Within PBEsol, the Nd_La defect in lanthanum cobalt hydride (LaCoH6) (R-3m) (substituted fraction x = 1/4) is found to have a length of lattice vector a of 4.467 Å, a unit cell dimension c of 10.97 Å, a mean dopant–neighbour distance over the 12 closest atoms of 2.422 Å and a ΔV/V (per-atom volumes) of -1.625 %.
The Se_Al defect in 2H delafossite AgAlO2 (substituted fraction x = 1/8) was studied in r2SCAN, where its substitution energy E_sub equals 10.18 eV.
Within PBEsol, the (100) surface of intermetallic BaIrCu (C2/m) (film thickness 5.3 Å) is found to have a surface energy per unit area of 0.63 J/m^2.
The V_Cu^× defect in copper rhodium fluoride (CuRhF6) (P-31c) (48-atom supercell) was studied in r2SCAN, where its mean outward relaxation of the nearest neighbours around the defect equals 0.057 Å and its largest displacement of a host atom equals 0.092 Å.
Within r2SCAN, the (010) surface of AlGa4P4Sb (Cm) (film thickness 7.9 Å) is found to have an E_vac − E_CBM of 4.09 eV.
The B_Si defect (site 4 of 5) in CGe2Si5 (Cm) (substituted fraction x = 1/30) was studied in PET-MAD-S 1.6 (machine-learned potential), where its substitution energy E_sub equals 1.60 eV.
Within PBEsol, barium zinc silicide (Ba3Zn4Si4) (Immm) is found to have a density of states within about 0.4 eV of the Fermi energy of 0.352 states/eV per atom.
Within HSE03, the (110) surface of Pb2HgO2Cl2 (C2/m) (11.0 Å film) is found to have a calculated E_gap of 3.28 eV.
Within HSE06, the (010) surface of Cd3SSeTe (Cc) (film thickness 7.5 Å) is found to have an ionization potential (IP) of 6.09 eV.
Within HSE06, AlAs2In3N2 (Cm) is found to have a density of states within about 0.4 eV of the Fermi energy of 0.085 states/eV per atom.
Within BLYP, the (010) surface of VMoO5 (Cm) (5.6 Å film) (remark: doubtful: it includes the strain energy of another functional's geometry) is found to have a surface energy per unit area of 0.45 J/m^2.
A neutral Al vacancy in MnCoPtAl (F-43m) (32-atom cell, from the pure elements) was studied in SevenNet-0 (machine-learned potential), where its formation energy equals 2.64 eV.
The (100) surface of AsAuO4 (I-4) (film thickness 12.1 Å) was studied in LDA, where its E_vac − E_CBM equals 6.43 eV.
The (11-20) surface of titanium tantalum niobium carbide (Ti2TaNbC3) (R3m) (film thickness 7.7 Å) was studied in SG4, where its density of states within about 0.2 eV of the Fermi energy equals 0.559 states/eV per atom.
Within r2SCAN, the (010) surface of scandium indium aluminum nitride (ScInAlN3) (C2/c) (film thickness 14.0 Å) is found to have an ionization potential (IP) of 4.80 eV.
The Pd_Pt defect (site 2 of 3) in zirconium titanium platinum silicide (ZrTi4Pt3Si8) (Pm) (substituted fraction x = 1/6) was studied in LDA, where its density of states within about 0.4 eV of the Fermi energy equals 0.534 states/eV per atom.
Within r2SCAN, a neutral Rh-on-Ga antisite in Y2RhGa6 (P-3) (27-atom cell) is found to have a density of states within about 0.4 eV of the Fermi energy of 0.480 states/eV per atom.
The (010) surface of strontium calcium gallium germanide (Sr2CaGa2Ge2) (Immm) (film thickness 9.2 Å) was studied in HSE06 (remark: doubtful: it includes the strain energy of another functional's geometry), where its surface energy per unit area equals 0.87 J/m^2.
Within r2SCAN, indium gallium aluminum phosphide (In2Ga2Al3P7) (R3m) is found to have a length of lattice vector a of 3.951 Å and a unit cell dimension c of 68.03 Å.
Within MEAM (force field), the (110) surface of intermetallic Fe2Al (I41/amd) (film thickness 6.3 Å) is found to have a surface energy per unit area of 2.02 J/m^2.
Within MS1, the Mn_Sr^× defect in F2MnS2Sr2 (P-4m2) (supercell size: 28 atoms, reference: pure elements) (remark: doubtful: it includes the strain energy of another functional's geometry) is found to have a formation energy of 4.13 eV.
Within PBEsol, the (110) surface of intermetallic La3PdZn (C2/m) (film thickness 10.4 Å) is found to have an E_vac − E_F of 2.92 eV.
Within HSE06, the (110) surface of barium palladium phosphide (BaPdP) (I41md) (film thickness 12.4 Å) is found to have a density of states within about 0.2 eV of the Fermi energy of 0.412 states/eV per atom.
The (010) surface of iron chromium selenide (FeCr2Se4) (C2/m) (film thickness 5.4 Å) was studied in PBEsol (remark: doubtful), where its E_vac − E_F equals 4.97 eV.